DFT results

With r²SCAN+rVV10, we obtain for W(CO)6 on the fluorinated (111) surface of bixbyite In2O3 carrying 3.4 bridging F atoms per nm² (not dissociated, surface concentration 0.56E14 cm-2) a d_min(O_ads-In_surf) of 2.60 Å, a maximum adsorption-induced W–C bond length change of -0.030 Å and a maximum adsorption-induced C–O bond length change of 0.013 Å.